Computed values

Formula, Symmetry, Case, Method, Surface energy [J/m²]
CuAsSe2, Cmc21, (010) surface, r2SCAN+rVV10, 0.18
CuHgBeGaTe4, I-4, (100) surface, r2SCAN+rVV10, 0.54
Zr4C2O, C2/m, (101) surface, r²SCAN, 1.91
(201)-oriented Ni5Si4 surface, P21/m, NSP calculation, r²SCAN, 2.01